Simulation summary

We ran HSE06 on r2SCAN+rVV10 geometries on Hf₀.₅Zr₀.₅O₂:Sm (Pca2₁, 6.25% cation-site substitution, 1.56% of O sites vacant for charge balance) (no applied stress, Hf₁₅Zr₁₅Sm₂O₆₃ quasirandom supercell (one configuration), homogeneous reversal via polar-spacer layer interchange) (remark: not checked against measurements) and found that its ferroelectric switching energy barrier is 46.4 meV per formula unit.